Computed values

[PBEsol, with the gap widened to HSE06's] ZnMg2S3 [Cc], carriers: electrons: high-frequency dielectric constant with the band gap corrected to the HSE06 value = 4.1, total (electronic + ionic) dielectric constant with the gap shifted to that of HSE06 = 7.0
[PBEsol, with the gap widened to HSE06's] BeGeAs2 [I-42d], carriers: holes: high-frequency dielectric constant with the band gap corrected to the HSE06 value = 11.0, total (electronic + ionic) dielectric constant with the gap shifted to that of HSE06 = 12.1
[PBEsol, with the gap widened to HSE06's] AlGa3P4 [I-42m], carriers: electrons: high-frequency dielectric constant with the band gap corrected to the HSE06 value = 8.7, total (electronic + ionic) dielectric constant with the gap shifted to that of HSE06 = 10.9